First-principles data

When a neutral Na vacancy (site 2 of 2) in RbK3Na2As2 (P3m1) (32-atom cell) is calculated with DFT-LDA, the calculated gap between filled and empty levels is 0.000 eV.
We ran ωB97X on S substituting for Cl (site 2 of 2) in RbCl (R3m) (1 in 14) and found that its calculated gap between filled and empty levels is 7.137 eV and its net spin moment of the cell is 1 μB.
We ran DD-RSH-CAM on a Bi atom occupying a Se lattice site in AgSe<sub>2</sub>NbO<sub>7</sub> (Cmcm, #63) (1 in 8) and found that its calculated gap between filled and empty levels is 2.084 eV, its net spin moment of the cell is 1 μB and its largest spin moment on one atom is 0.478 μB.
When Mg substituting for Zn (site 3 of 3) in CdHg4Zn3S8 (P3m1) (1 in 9) is calculated with DFT (PBEsol), the calculated gap between filled and empty levels is 0.141 eV.
When a Mo atom occupying a Ge lattice site (site 5 of 6) in germanium disulfide (Pc, #7) (1 in 12) is calculated with DD-r2SCANH, the calculated gap between filled and empty levels is 2.187 eV.
We ran DFT-LDA on In<sub>7</sub>NAs<sub>6</sub> (R3m, #160) and found that its calculated gap between filled and empty levels is 0.000 eV.
We ran r2SCAN meta-GGA on a Ga atom occupying a Sn lattice site (site 3 of 3) in Sn<sub>3</sub>Ge<sub>2</sub>Si<sub>7</sub> (P3m1, #156) (1 in 9) and found that its calculated gap between filled and empty levels is 0.000 eV and its calculated widest gap near the Fermi level is 0.212 eV.
We ran DFT-LDA on a N atom occupying an O lattice site (site 1 of 6) in ordered W<sub>0.5</sub>Mo<sub>0.5</sub>O<sub>3</sub> (Pm, #6) (1 in 24) and found that its calculated gap between filled and empty levels is 0.333 eV.
We ran DFT-LDA on a neutral vacant Sb site (site 1 of 6) in BiInSb<sub>6</sub>Te<sub>12</sub> (P1, #1) (40-atom cell) and found that its calculated gap between filled and empty levels is 0.000 eV.
When Li<sub>6</sub>Nb<sub>2</sub>PO<sub>6</sub> (P1, #1) (far pair) is calculated with DFT (PBEsol), the calculated gap between filled and empty levels is 0.145 eV.
We ran SOGGA on NaLaCoWO<sub>6</sub> (P2<sub>1</sub>/m, #11) and found that its calculated gap between filled and empty levels is 0.000 eV.
We ran DD-RSH-CAM on a neutral vacant Br site in Cs<sub>2</sub>KCrBr<sub>6</sub> (Fm-3m, #225) (30-atom cell) and found that its calculated gap between filled and empty levels is 3.860 eV, its net spin moment of the cell is 10 μB and its largest spin moment on one atom is 3.693 μB.
When Ag<sub>3</sub>SiF<sub>7</sub> (Cm, #8) is calculated with DD-RSH-CAM, the calculated gap between filled and empty levels is 5.621 eV.
When a neutral P antisite on the Pd site in Rb<sub>2</sub>PdP<sub>2</sub> (Cmcm, #63) (30-atom cell) is calculated with RS-DDH, the calculated gap between filled and empty levels is 0.797 eV, the net spin moment of the cell is 1 μB and the largest spin moment on one atom is 0.202 μB.
When a neutral Li interstitial in W2SSe3 (Imm2) (24-atom cell) is calculated with HSE06 hybrid DFT, the calculated gap between filled and empty levels is 0.000 eV.
When a Bi atom occupying a Te lattice site (next to 1 Cd and 3 Zn) in MgCdZn<sub>2</sub>Te<sub>4</sub> (R3m, #160) (1 in 16) is calculated with HSE06 hybrid DFT, the calculated gap between filled and empty levels is 0.000 eV.
When tetragonal thallium indium ditelluride is calculated with DFT (PBEsol), the calculated gap between filled and empty levels is 0.103 eV.
We ran CAM-B3LYP on S substituting for I in Sr2OI2 (Ibam) (1 in 12) and found that its calculated gap between filled and empty levels is 4.878 eV, its net spin moment of the cell is 1 μB and its largest spin moment on one atom is 0.709 μB.
We ran HSE06 hybrid DFT on a Sb atom occupying a Se lattice site (site 1 of 2) in ordered CdS<sub>0.25</sub>Se<sub>0.75</sub> (Pmn2<sub>1</sub>, #31) (1 in 12) and found that its calculated gap between filled and empty levels is 0.672 eV, its net spin moment of the cell is 1 μB and its largest spin moment on one atom is 0.328 μB.
When a Cd atom occupying a Sr lattice site in tetragonal perovskite strontium hafnate (1 in 8) is calculated with HSE06 hybrid DFT (remark: doubtful: the cell's symmetry or starting geometry may have kept it from a lower structure), the calculated gap between filled and empty levels is 5.091 eV.
When Ge substituting for P in chalcopyrite MgSiP2 (I-42d) (1 in 20) is calculated with DFT-LDA, the calculated gap between filled and empty levels is 0.050 eV.
We ran rev-vdW-DF2 on an I atom occupying a S lattice site (next to 2 Pd and 1 S) in PtPdS<sub>4</sub> (P2<sub>1</sub>/c, #14) (12.5% I) and found that its calculated gap between filled and empty levels is 0.000 eV.
When a Sb atom occupying a S lattice site (site 7 of 8) in TiSn<sub>3</sub>S<sub>8</sub> (P3m1, #156) (1 in 24) is calculated with r2SCAN+rVV10 (remark: doubtful: the moment doesn't fit the electron count, so bands are partly filled on this k-mesh), the calculated gap between filled and empty levels is 0.000 eV.
When a neutral vacant Al site (next to 3 As and 1 Sb) in Ga<sub>4</sub>Al<sub>2</sub>As<sub>3</sub>Sb<sub>3</sub> (P3m1, #156) (36-atom cell) is calculated with r2SCAN+rVV10 (remark: doubtful: the moment doesn't fit the electron count, so bands are partly filled on this k-mesh), the calculated gap between filled and empty levels is 0.000 eV.
When ordered SnSe<sub>0.25</sub>Te<sub>0.75</sub> (P2/c, #13) is calculated with mBEEF, the calculated gap between filled and empty levels is 0.087 eV.
When a neutral W vacancy (site 2 of 3) in W3MoSeTe7 (P3m1) (36-atom cell) is calculated with rVV10, the calculated gap between filled and empty levels is 0.000 eV.
We ran DFT-LDA on the neutral Li interstitial in ordered Cd<sub>0.875</sub>Zn<sub>0.125</sub>S (Imm2, #44) (32-atom cell) and found that its calculated gap between filled and empty levels is 0.000 eV.
We ran optPBE-vdW on a neutral P antisite on the Al site (next to 3 As and 1 P) in GaAl<sub>3</sub>P<sub>2</sub>As<sub>2</sub> (R3m, #160) (32-atom cell) and found that its calculated gap between filled and empty levels is 0.000 eV.
When the neutral Li interstitial in LaBrI<sub>2</sub> (P2<sub>1</sub>/m, #11) (32-atom cell) is calculated with HSE06 hybrid DFT, the calculated gap between filled and empty levels is 0.000 eV.
When a Ga atom occupying a Hg lattice site (site 1 of 4) in Cd<sub>3</sub>Hg<sub>4</sub>Te<sub>7</sub> (Cm, #8) (1 in 8) is calculated with WC, the calculated gap between filled and empty levels is 0.000 eV.
When an Au atom occupying a Ni lattice site (6-fold site) in Ni<sub>2</sub>Mo<sub>3</sub>O<sub>8</sub> (P6<sub>3</sub>mc, #186) (1 in 4) is calculated with TM (remark: doubtful: the moment doesn't fit the electron count, so bands are partly filled on this k-mesh), the calculated gap between filled and empty levels is 0.000 eV.
When a neutral Se antisite on the Pb site (next to 6 Se) in Pb<sub>3</sub>Sn<sub>2</sub>SSe<sub>4</sub> (I4/mmm, #139) (30-atom cell) is calculated with HSE06 hybrid DFT, the calculated gap between filled and empty levels is 0.000 eV.